| Crystal | Space group | Case | Functional | Remark | Result |
|---|---|---|---|---|---|
| amorphous HfO₂ sandwiched between Ti₃AlC(001) electrodes | - | added O atom (bonded to 6 Ti at 2.06 to 2.15 Å; 2.0 Å into the electrode from the electrode's outer plane) at O on C's site (2.0 Å into the electrode from the electrode's outer plane) in a stack | r²SCAN ΔSCF | atoms' shifts narrowly missed their lab check; one small model of the interface; the stack's own moments are left out | O 1s CEBE (zero at E_F, scale calibrated to one measured line) 532.24 eV |
| F-covered GaN(0001) having three F atoms for each four uppermost Ga, at an adsorbed HF coverage of 7.6 nm⁻² | - | reaction HF(g) → HF(surface, split or whole), 1.05 nm² surface cell | rev-vdW-DF2//r²SCAN+rVV10 | not checked against measurements; a rebuilt layer, which a real surface needn't reach; the polar slab has an unscreened field | average ΔE of reaction over the coverage range from zero to the present coverage -1.16 eV; mean reaction energy between 5.7 nm⁻² and this coverage -0.97 eV |
| monoclinic hafnium dioxide | P2₁/c, no. 14 | C-La pair (CO–LaHf), charge -2, spin 1/2, on the O site with 4 Hf at a mean 2.20 Å, about C1 symmetry, nucleus: La with 6 O at 2.25 to 2.46 Å and 1 C at 2.37 Å, part of the defect, 2.37 Å from the atom with the most spin | PBEsol on HSE06 geometries | - | integrated spin magnetization in the atom's Voronoi volume 0.087 electrons |
| hydrogenated amorphous silicon-carbon alloy (a-SiC:H) with 42 at.% H (model composition Si₄₀C₄₄H₆₀) | - | reaction Si-CH3 + HBr → Si-Br + CH4 of one molecule with one Si-CH3 bond, lowest among the bonds of this kind examined | r²SCAN on r²SCAN+rVV10 geometries | the same calculation in r2SCAN+rVV10 missed its lab check on reaction energies; the glass is a bond-switching model | reaction energy (relative to the gas-phase molecule and pristine glass, by-product in the gas phase, negative if exothermic) -1.30 eV |
| non-crystalline ZrF₄ | - | ligand transfer F* + AlCl(CH3)2 → Cl* + AlF(CH3)2, which hands Cl to a top Zr atom (originally bonded to 6 F), 1.39 nm² surface cell | r²SCAN+rVV10 | one site of one small amorphous model | zero-point vibrational energy correction to the barrier from the adsorbed state -0.02 eV; change in zero-point energy from the separated reactants to the transition state 0.05 eV; change in zero-point energy on adsorption, before reaction 0.07 eV; ZPE correction to the reaction energy (separated reactants → separated products) 0.00 eV |
| bare α-quartz SiO2(0001), closed by siloxane bridges | - | reaction SiH(NMe2)3 → SiH(NMe2)2* + NMe2* (dissociative adsorption), 1.44 nm² cell | r²SCAN+rVV10 | so low a frequency is only rough | TS imaginary frequency (lower bound) 61 cm⁻¹ |
| gaseous InCl(PH3) | - | name: chloro(phosphine)indium | G0W0@ωB97X-D3(BJ)//ωB97X-D3(BJ) | not checked against measurements | binding energy of occupied level 8 counted down from the HOMO, degenerate levels counted once 23.1 eV; binding energy of occupied level 9 counted down from the HOMO, degenerate levels counted once 24.2 eV; binding energy of occupied level 10 counted down from the HOMO, degenerate levels counted once 24.5 eV |
| NbSi2 | P6222 | K on Si's site | PBEsol on r²SCAN geometries | not checked against measurements | K impurity formation energy, referenced to bulk K and bulk Si 6.38 eV |
| aluminium antimonide | F-43m, no. 216 | Au substituting for Al at the Sb core of a 90° Shockley partial, Burgers vector 1/6⟨112⟩, line along ⟨110⟩, glide plane (111), core structure: glide set, with the double-period reconstruction, one defect per 17.5 Å of line | HSE06 on r²SCAN geometries | the same calculation in r2SCAN missed its lab check in Si; includes the potential of a charged line, which depends on the cell | defect–dislocation interaction energy, attraction counted as positive, Fermi energy 0.31 eV above the valence band edge 1.04 eV; defect–dislocation interaction energy, attraction counted as positive, Fermi energy 1.01 eV above the valence band edge 1.21 eV |
| conversion of Al(N(CH₃)₂)Cl(ad) to AlCl(ad) + N(CH₃)₂(ad) on the mixed Al/Ru termination of RuAl(110) | - | - | RPBE//rev-vdW-DF2 | this method puts whole depositions too far uphill | reaction energy E_rxn, non-interacting separate adsorbates 0.40 eV |
| interstitially incorporated Ti in amorphous HfAl₂O₅ | - | total cell charge 0, mean over cells of the lowest-energy site | r2SCAN meta-GGA | this method missed its lab check; a learned potential made the glass; an electronic state is unsure | nearest-neighbor distance of Ti 2.00 Å |
| H-free amorphous silicon oxycarbide with 9 at.% C (Si₄₂C₁₀O₆₄ model) | - | reaction Si-O + CH3OH → Si-OCH3 + H-O of one molecule with one Si-O bond, at the bond with the lowest TS energy found | r²SCAN+rVV10 | barely checked against measurements; the glass is a bond-switching model; probably about 0.2 eV too low, to judge by coupled cluster on molecules; includes the molecule's move from another atom, where it may react more easily | activation barrier ΔE‡ referenced to the molecule's most stable precursor state at the bond 0.66 eV |
| anatase TiO2 (I41/amd) with Sb on 3.12% of the Ti sites (9.1×10²⁰ cm⁻³) | - | periodic array of neutral dopants, at the undoped r2SCAN lattice, no spin-orbit coupling | LAK on r²SCAN geometries | the same calculation in HSE06 missed its lab check | E_F relative to the VB edge 3.153 eV; optical m* for n-type carriers 0.941 m₀; intraband plasma frequency 1.16 eV |
| Ta at the Σ3 (112)[1-10] symmetric tilt grain boundary in fcc Rh | - | substituting for Rh, 5.65 solute atoms per nm² | LAK + Landauer transport | the same calculation in r2SCAN missed its lab check on pure metals' clean boundaries; the solute hardly binds there; the solute's site lies off the boundary plane; may not be converged | excess specific resistance relative to the clean boundary 0.318 fΩ m²; resistance-area product 0.665 fΩ m²; electron reflection coefficient R (mean) 60.8 %; specific Landauer conductance (per unit area) 0.9142 ×10¹⁵ S/m² |
| reaction Ta(HN(CH3)2)(N(CH3)2)4(NH2)* → Ta(N(CH3)2)4(NH2)* + HN(CH3)2* on N-terminated ε-TaN(10-11) | - | - | harmonic transition-state theory on r²SCAN+rVV10//rev-vdW-DF2 | the same calculation in rev-vdW-DF2 missed its lab check on barriers | log₁₀ of the forward rate constant k_f (s⁻¹) at 200 °C 10.1; log₁₀ of the forward rate constant k_f (s⁻¹) at 300 °C 10.7; log₁₀ of the forward rate constant k_f (s⁻¹) at 400 °C 11.1; 300 °C reverse rate constant per site at unit coverages, log10(k/s⁻¹) -15.0 |
| alpha-germanium | - | Al-N pair (AlGe–NGe), at the measured lattice, charge -1, spin 1/2, about Cs symmetry, nucleus: Ge with 4 Ge at 2.44 to 2.45 Å, 2.45 Å from the atom with the most spin, mean of 2 alike | r²SCAN on HSE06 geometries | this charge is never the stable one; the isotropic part lacks core polarization | isotropic ⁷³Ge hyperfine constant -6.70 MHz; ⁷³Ge axial hyperfine parameter b (defined by A∥ = a + 2b) -1.91 MHz |